Computed values

When the GaAl2Sb3(11-20) surface (space group P3m1, #156) (film 4.4 angstroms in thickness) is calculated with DFT (LDA), the EA is 3.76 eV. When a sheet of MoSeTe (space group P3m1, #156) (1 ML) is calculated with DFT (LDA) (remark: doubtful), the EA is 4.25 eV. When the LiScS2(11-20) surface (space group R-3m, #166) (film 7.4 angstroms in thickness) is calculated with DFT-PBEsol, the EA is 3.57 eV. When a (110) film of MgSiN2 (magnesium silicon nitride) (about 10 Å thick, orientation given in the ordered crystal's axes, with mercury in place of the outermost magnesium) is calculated with DFT (LDA), the EA is 3.26 eV. We ran HSE03 on a silicon-for-arsenic substitution (Si_{As}) (site 3 of 3) in a sheet of ordered GeAs0.5P0.5 (16.7% Si doping) (remark: doubtful) and found that its EA is 4.84 eV. We ran DFT-HSE06 on the TiGe2O6(001) surface (space group C2, #5) (film 17.3 angstroms in thickness) and found that its EA is 3.62 eV. We ran RPBE+D3 on a sheet of BiTeCl (bismuth tellurium chloride) (space group P63mc, #186) (2-layer-thick film) (remark: doubtful) and found that its EA is 5.69 eV. When a (11-20) slab of InGaZnO4 (indium gallium zinc oxide) (space group R3m, #160) (film 8.3 angstroms in thickness) is calculated with vdW-DF, the EA is 4.65 eV. When a sheet of CdCl2 (cadmium dichloride) (space group R-3m, #166) (2-layer-thick film) is calculated with DFT (LDA), the EA is 4.69 eV. When a sheet of ordered In0.5Ga0.5Se (space group Pm, #6) (2-layer-thick film) is calculated with PBE+D3(BJ), the EA is 4.36 eV. We ran PBE+U on the Li2FeCoO4(010) surface (space group C2/m, #12) (film 4.2 angstroms in thickness) and found that its EA is 4.24 eV. We ran HSEsol on the 3R-silver indium oxide(11-20) surface (film 8.2 angstroms in thickness) and found that its EA is 4.13 eV. When Si3N4 (amorphous) is measured, the electron affinity is 2.1 eV. We ran DFT-r2SCAN on the beta-trisilicon tetranitride(0001) surface (film 7.3 angstroms in thickness) and found that its EA is 3.70 eV. When the NaSnP(11-20) surface (space group P63mc, #186) (film 7.7 angstroms in thickness) is calculated with DFT-r2SCAN, the EA is 2.51 eV. When the ordered InP0.5Sb0.5(11-20) surface (space group P3m1, #156) (film 4.4 angstroms in thickness) is calculated with DFT-PBEsol, the EA is 3.70 eV. When a (11-20) film of ordered In0.5Ga0.5N (about 8 Å thick, orientation given in the ordered crystal's axes, with aluminum in place of the outermost indium) is calculated with DFT-PBEsol, the EA is 4.28 eV. We ran DFT (LDA) on the NaBiTe2(11-20) surface (space group R3m, #160) (film 7.9 angstroms in thickness) and found that its EA is 4.26 eV. We ran DFT (LDA) on the MgPbO3(11-20) surface (space group R3c, #161) (film 10.8 angstroms in thickness) and found that its EA is 6.54 eV. We ran optB86b-vdW on a sheet of ordered Sn0.75Ge0.25Se2 (space group P-3m1, #164) (2-layer-thick film) and found that its EA is 5.73 eV. We ran DFT-PBE on the ordered GeS0.2Te0.8(010) surface (space group Cm, #8) (film 4.1 angstroms in thickness) and found that its EA is 3.94 eV. We ran PBE+D3(BJ) on a sheet of As2Se3 and found that its EA is 3.39 eV. We ran WC on the beta-trigermanium tetranitride(0001) surface (space group P63/m, #176) (film 7.8 angstroms in thickness) and found that its EA is 5.31 eV. We ran HSE06@PBE on the zinc-blende Si0.5Ge0.5(110) surface (6.0 Å thick hydrogen-passivated film) and found that its EA is 2.91 eV. When the ordered Ga0.5Al0.5As(100) surface (space group Pmn21, #31) (film 8.1 angstroms in thickness) is calculated with HSE06@PBE, the EA is 3.81 eV.